{"formula": "GaN", "case": "Al_Ga-N_i, charge +1, spin 1, about Cs symmetry, nucleus: Ga with 4 N at 1.96 Å, 2.92 Å from the atom with the most spin", "xc": "HSE06", "e²qQ/h for ⁶⁹Ga [MHz]": 2.58, "η": 0.56, "spin density integrated over the atom's Voronoi cell [electrons]": 0.002, "s contribution to the site's PAW-sphere spin magnetisation [electrons]": -0.001, "net p-electron spin within the atom's projector augmented-wave sphere [electrons]": -0.001, "d-orbital spin population in the atom's PAW sphere [electrons]": 0.001}
{"formula": "InGaZnO4", "sg": "P2/m", "case": "Au_Ga, Ga and Zn ordered in rows, charge +1, spin 1/2, about Cs symmetry, nucleus: Ga with 5 O at 1.89 to 2.10 Å, 2.1 Å from the atom with the most spin", "xc": "DD-PBE0 on HSE06 geometries", "e²qQ/h for ⁶⁹Ga [MHz]": 19.6, "spin density integrated over the atom's Voronoi cell [electrons]": -0.005}
{"formula": "beta-Ga2O3", "sg": "C2/m", "case": "interstitial C, charge +3, spin 1/2, about Cs symmetry, nucleus: Ga with 6 O at 1.87 to 2.16 Å, 2.56 Å from the atom with the most spin", "xc": "PBEsol on HSE06 geometries", "remark": "this charge is never the stable one; the sign means little, as η is near 1", "e²qQ/h for ⁶⁹Ga [MHz]": 21.3}